First-principles data

Q: What does PBEsol+DMFT give for PdPt<sub>7</sub>Ge<sub>2</sub> [#8]?
A: The calculated band gap is 0.00 eV.

Task: estimate the DFT-HSE06 result for Li<sub>2</sub>AuBr [#225].
Answer: calculated band gap 0.64 eV

Q: What does rVV10 give for FeTaSe<sub>3</sub> [#11] (remark: not the ground state)?
A: The calculated band gap is 0.00 eV.

Task: estimate the DFT (LDA) result for CsRb<sub>2</sub>KS<sub>2</sub> [#115] (uniaxial strain ε = +3.6% along [100]).
Answer: calculated band gap 1.69 eV